Computed values

Formula & Symmetry & System & Theory & Remark & Result & experiment \\
\hline
AgC4N3 & Ima2 & - & GAM & - & theoretical widest gap near the Fermi level 3.489 eV; theoretical gap between filled and empty levels 3.489 eV & - \\
HgZnTe2 & P1 & neutral Te vacancy (site 2 of 6), 24-atom cell & HSE06 & - & theoretical widest gap near the Fermi level 1.295 eV; theoretical gap between filled and empty levels 1.295 eV & - \\
tetragonal SrGaAlS$_{4}$ & P4/nbm & Sn substituting for Al, 1 in 4 & M05-2X & doubtful & theoretical widest gap near the Fermi level 3.002 eV & - \\
trigonal SrBi$_{2}$O$_{6}$ & P$\bar{3}$1m & Nb substituting for Bi, 25% Nb & PBEsol & doubtful: two programs disagree under PBEsol & theoretical widest gap near the Fermi level 1.541 eV & undoped SrBi2O6 (P-31m): optical gap 2.0 eV (diffuse reflectance) \\